Compound, Space group, Method, Formation energy [eV/atom]
WPtRh, I4mm, r²SCAN, -0.2
ordered Sn2Se2.5S0.5, P2/m, HSE06+D3(BJ), -0.4